Ce-doped o-ZrO$_{2}$ (Pca2₁) at 12.5% of the cation sites, with the dopants layered in successive adjacent cation planes perpendicular to b, unstrained Zr$_{28}$Ce$_{4}$O$_{64}$ supercell by r2SCAN+rVV10 => cell volume divided by the number of cation sites 34.87 Å^3, mean polar displacement of the anions from their fluorite sites 0.257 Å
wurtzite AlN with Ca on 12.5% of the cation sites and Ge on 12.5% of the cation sites, stress-free, one quasi-random Al36Ca6Ge6N48 cell by r2SCAN+rVV10 => cell volume divided by the number of cation sites 22.42 Å^3, ratio of the c to the a lattice parameter 1.596, u$_{avg}$ (wurtzite internal parameter) 0.3826
antipolar orthorhombic (Pbca) HfO2 with Al on 6.25% of the cation sites and compensating vacancies on 1.56% of the O sites, with the dopants filling adjacent cation planes in turn, normal to the polar phase's b axis, stress-free, Hf30Al2O63 cell by r2SCAN+rVV10 => cell volume divided by the number of cation sites 32.47 Å^3
O-deficient, Lu-doped monoclinic Hf$_{0.5}$Zr$_{0.5}$O$_{2}$ (P21/c), 6.25% of cation sites holding Lu and 1.56% of O sites empty for charge neutrality, epitaxial constraint: polar phase (111), biaxial strain 0%, orientation of lowest energy for this phase, 1 SQS, Hf$_{15}$Zr$_{15}$Lu$_{2}$O$_{63}$ by r2SCAN+rVV10 (remark: the monoclinic phase is strongly distorted) => cell volume divided by the number of cation sites 35.39 Å^3, σ$_{∥}$ (mean in-plane stress, tensile positive) 3.2 GPa
polar orthorhombic (Pca21) ZrO2 with Gd on 6.25% of the cation sites, Ge on 3.12% of the cation sites and compensating vacancies on 1.56% of the O sites, stress-free, one quasi-random Zr29Gd2GeO63 cell, lowest unconstrained path found for polarization reversal in 32 formula units by r2SCAN+rVV10 (remark: 4f levels left out) => volume per cation at the transition state 34.30 Å^3, computed band gap (at the transition state) 4.07 eV
Ca+Ta co-substituted GaN in the zinc blende structure (cation site fractions: Ca 16.7%, Ta 8.33%), 0 GPa, Ga$_{36}$Ca$_{8}$Ta$_{4}$N$_{48}$ quasirandom supercell, single configuration by r2SCAN+rVV10 => cell volume divided by the number of cation sites 24.97 Å^3
polar orthorhombic (Pca21) Hf0.5Zr0.5O2 with S on 3.12% of the anion sites, zero stress, single Hf$_{16}$Zr$_{16}$O$_{62}$S$_{2}$ SQS, homogeneous polarization switching via the tetragonal phase by r2SCAN+rVV10 (remark: the tetragonal structure is distorted) => volume per cation at the transition state 34.89 Å^3, computed band gap (at the transition state) 3.19 eV
wurtzite AlN with Sc on 33.3% of the cation sites, (0001) film at -2% biaxial strain, one quasi-random Al32Sc16N48 cell by r2SCAN+rVV10 => cell volume divided by the number of cation sites 22.63 Å^3, ratio of the c to the a lattice parameter 1.600, u$_{avg}$ (wurtzite internal parameter) 0.3844, σ$_{∥}$ (mean in-plane stress, tensile positive) -6.4 GPa